When an O atom (bonded to 3 In and 1 Zn; 3.14 Å from the defect) at interstitial H (charge -1; as a hydroxyl; nearest metals Zn at 2.4 Å, Zn at 2.5 Å, Zn at 2.7 Å, In at 3.2 Å and Ga at 3.3 Å) in low-density a-InGaZnO<sub>4</sub> (ρ = 5.53 g/cm³) is calculated with HSE06 on r2SCAN geometries (remark: such values missed their lab check; a learned potential made the glass; it may ionize in a larger cell; metals trap two of the electrons, and in HSE06 such forms are almost never as stable as charge +1; includes a lasting rearrangement of the glass), the oxygen-17 quadrupolar coupling C_Q is -3.17 MHz.